Formula & Symmetry & Case & Theory & Remark & Thermoelectric power at 600 K and a carrier density of 1e+18 cm⁻³ [μV/K] & Thermoelectric power at 600 K and a carrier density of 1e+19 cm⁻³ [μV/K] & Thermoelectric power at 600 K and a carrier density of 1e+20 cm⁻³ [μV/K] & Thermoelectric power at 600 K and a carrier density of 1e+21 cm⁻³ [μV/K] \\
\hline
Au$_{3}$CsS$_{2}$ & P$\bar{3}$m1 & n-type conduction & HSE06 with spin–orbit coupling & - & -584 & -390 & -218 & -96 \\
Be$_{2}$BO$_{4}$H & Pbca & p-type carriers & HSE06 with spin–orbit coupling & - & 719 & 520 & 323 & 137 \\
NaAuS$_{2}$O$_{8}$ & P2$_{1}$/c & n-type conduction & r2SCAN with spin–orbit coupling & The electrons are so heavy that they may hop rather than move in bands, which the calculation assumes & -822 & -623 & -424 & -220 \\
Bi$_{2}$CaO$_{5}$ & Cmcm & p-type carriers & r2SCAN with spin–orbit coupling & The undoped crystal's own electrons and holes change the coefficient by 10 μV/K or more up to 10²¹ per cm³ at 300 K, up to 10²¹ at 600 K and up to 10²¹ at 900 K, and the second set's often at heavier doping and lower temperature too. Those values, of which some even have their sign reversed, hang on the overlap, and on giving electrons and holes the same relaxation time. r2SCAN can close a real gap. HSE06 gives these bands no gap & -5 & -5 & -5 & -7 \\
orthorhombic CaZrO3 & Pnma & holes & r2SCAN with spin–orbit coupling & - & 852 & 654 & 457 & 270 \\
Zn$_{2}$Ba$_{2}$P$_{2}$O & C2/m & p-type carriers & r2SCAN with spin–orbit coupling & The undoped crystal's own electrons and holes change the coefficient by 10 μV/K or more up to 10¹⁸ per cm³ at 900 K, and the second set's often at heavier doping and lower temperature too. Those values hang on the gap, and on giving electrons and holes the same relaxation time. r2SCAN usually makes a gap too narrow. HSE06 gives these bands a gap of 1.61 eV & 684 & 487 & 299 & 124 \\
BiLaF$_{6}$ & Amm2 & n-type conduction & HSE06 with spin–orbit coupling & - & -677 & -479 & -283 & -114 \\
HgCu$_{2}$GeTe$_{3}$S & Cm & p-type carriers & r2SCAN with spin–orbit coupling & The undoped crystal's own electrons and holes change the coefficient by 10 μV/K or more up to 10²⁰ per cm³ at 300 K, up to 10²⁰ at 600 K and up to 10²⁰ at 900 K, and the second set's often at heavier doping and lower temperature too. Those values, of which some even have their sign reversed, hang on the overlap, and on giving electrons and holes the same relaxation time. r2SCAN can close a real gap. HSE06 gives these bands a gap of 0.27 eV & -6 & 6 & 84 & 84 \\